First-principles data

- iron dititanate (space group Cmcm), temperature: 166: r2SCAN+U (remark: without scattering by spins) lattice thermal conductivity in its best direction at 166 K by the Boltzmann equation in r2SCAN+U 16.52 W/(m K), mean lattice thermal conductivity with one isotope of each element at 166 K by the Boltzmann equation in r2SCAN+U 16.16 W/(m K), lattice thermal conductivity along a at 166 K by the Boltzmann equation in r2SCAN+U 16.52 W/(m K), lattice thermal conductivity along b at 166 K by the Boltzmann equation in r2SCAN+U 15.95 W/(m K), lattice thermal conductivity along c at 166 K by the Boltzmann equation in r2SCAN+U 15.72 W/(m K)